Simulation summary

Within HSE06 on r²SCAN geometries, a Zn atom (bonded to 4 O; 3.36 Å from the defect) at interstitial H (charge -1; as H on metal; nearest metals Zn at 1.7 Å, Ga at 1.7 Å, Zn at 2.7 Å, Ga at 3.2 Å and Ga at 3.2 Å) in non-crystalline InGaZnO4 (remark: such values missed their lab check; a learned potential made the glass; usually not the lowest form at this charge) is found to have a C_Q(⁶⁷Zn) of -24.7 MHz.